Compound; Symmetry; Theory; ΔE_f [eV atom⁻¹]
rhombohedral OsCuCa3O6; R-3c; r²SCAN; -2.22
tetragonal lithium gallium telluride; P4_12_12; r2SCAN+rVV10; -0.66
rhombohedral AuNa3S2; R-3c; HSEsol; -0.97
orthorhombic HgSrF4; Pmc2_1; r2SCAN+rVV10; -2.96
trigonal KCsH2; P3m1; r2SCAN+rVV10; -0.22
rhombohedral MnSrF6; R-3m; r2SCAN+U; -3.26
HgBrCl; Pnma; r2SCAN+D4; -0.69
orthorhombic Ta5USi3; C222; GGA-PBE; -0.49